DFT results

According to r2SCAN, Nb₅Si₃ (pentaniobium trisilicide) (I4/mcm, #140) has a lattice constant a of 6.586 Å and a lattice constant c of 11.88 Å. Measurements on it find a = 6.571, c = 11.889 Å (α, Cr5B3 type).

According to r2SCAN, a Nb_Mo center in alpha-molybdenum diboride (Nb doping level: 5.56%) has a lattice constant a of 3.026 Å, a lattice constant c of 3.328 Å, a mean distance from the doped site to its 12 nearest neighbours of 2.429 Å and a change in volume per atom of 0.467 %.

At the r2SCAN level, Fe substituting for Ni in Ti3Ni2Si4 (C2/m) (1 in 8) shows a lattice constant a of 9.431 Å, a lattice constant b of 3.803 Å, a lattice constant c of 7.280 Å, a mean distance from the doped site to its 4 nearest neighbours of 2.235 Å and a change in volume per atom of 0.330 %.

At the r2SCAN level, barium yttrium indium selenide (Ba₂YInSe₅) (P2₁, #4) shows a lattice constant a of 4.288 Å, a lattice constant b of 13.43 Å and a lattice constant c of 9.746 Å.

According to r2SCAN, intermetallic Hf₂V₃Pt (R3̄m, #166) has a lattice constant a of 5.082 Å and a lattice constant c of 13.09 Å.

At the r2SCAN level, a Cd_Mn center in intermetallic V₃CrMn (C2/c, #15) (1 in every 6 substituted) shows a lattice constant a of 4.118 Å, a lattice constant b of 14.69 Å, a lattice constant c of 4.116 Å, a mean distance from the doped site to its 8 nearest neighbours of 2.629 Å and a change in volume per atom of 2.718 %.

According to r2SCAN, Ta₂WGe₃Si₃ (C2, #5) has a lattice constant a of 4.810 Å, a lattice constant b of 8.417 Å, a lattice constant c of 6.611 Å, a density of 10.52 g/cm³, a mean distance to the nearest neighbour of 2.592 Å and a β of the conventional cell of 90.03 °.

According to PBEsol, a Mn_Al center in CsCl-type cobalt aluminide (Mn doping level: 6.25%) has a lattice constant a of 2.823 Å, a mean distance from the doped site to its 8 nearest neighbours of 2.443 Å and a change in volume per atom of -0.011 %.

According to r2SCAN, CaNiPN (P4/nmm, #129) has a lattice constant a of 3.639 Å, a lattice constant c of 8.119 Å, a density of 4.440 g/cm³, a mean distance to the nearest neighbour of 1.967 Å and a shortest distance between two atoms of 1.639 Å.

At the r2SCAN level, lanthanum molybdenum oxide (LaMoO₄) (C2/c, #15) shows a lattice constant a of 7.206 Å, a lattice constant b of 11.57 Å, a lattice constant c of 5.152 Å, a density of 6.014 g/cm³, a mean distance to the nearest neighbour of 1.958 Å and a β of the conventional cell of 129.8 °.

At the r2SCAN level, GaSb (gallium antimonide) (R3̄m, #166) shows a lattice constant a of 4.344 Å and a lattice constant c of 21.35 Å.

According to r2SCAN, intermetallic FeCu₂In₄ (Fmmm, #69) has a lattice constant a of 6.368 Å, a lattice constant b of 6.303 Å, a lattice constant c of 12.83 Å, a density of 8.282 g/cm³, a mean distance to the nearest neighbour of 2.731 Å and a mean distance from In to its 11 nearest neighbours of 2.942 Å.